{"compound": "CePd2Al3", "space_group": "P6/mmm", "method": "r²SCAN", "crystal density [g cm⁻³]": 6.63, "cohesive energy [eV/atom]": 4.69, "DOS at E_F [per eV per atom]": 0.587}
{"compound": "Co3RuP2", "space_group": "Pmn21", "method": "r²SCAN+rVV10", "largest local moment [μB]": 1.46, "net magnetization [T]": 0.49, "absolute spin polarisation at the Fermi level [%]": 49, "energy of the lowest non-ferromagnetic order relative to the ferromagnetic state [meV per magnetic atom]": 9}
{"compound": "Mn2TiRuO6", "space_group": "P-1", "method": "r²SCAN+U", "crystal density [g cm⁻³]": 5.41, "DOS at E_F [per eV per atom]": 0.103}
{"compound": "BaSr2Ag3P3", "space_group": "P63/mcm", "method": "r²SCAN", "crystal density [g cm⁻³]": 5.53, "decomposition energy ΔE_d (compound minus competing phases) [meV atom⁻¹]": 9, "cohesive energy [eV/atom]": 3.59}
{"compound": "KIrO4", "space_group": "I41/a", "method": "r²SCAN", "cell volume per atom [Å^3/atom]": 17.0}
{"compound": "LiFeSiO4", "space_group": "Pc", "method": "r²SCAN+U", "formation energy per atom [eV/atom]": -2.41}
{"compound": "KBiO2", "space_group": "C2/c", "method": "a calculation of effective masses (r²SCAN on HSE06's structure, without spin-orbit coupling)", "splitting between the spin-up and spin-down valence band maxima [eV]": 0.00}
{"compound": "Li5PrO4", "space_group": "C2/m", "method": "HSE", "remark": "4f levels left out", "calculated direct band gap [eV]": 5.48}